DFT results

* N solute atom at the Σ3 (111) symmetric tilt grain boundary about [1-10] in fcc Cu, one solute atom per 0.66 nm²: r²SCAN (remark: not checked against measurements) free-surface segregation energy from an interstitial site in bulk Cu (negative if bound) (solute at its most stable site on either fracture surface) -0.69 eV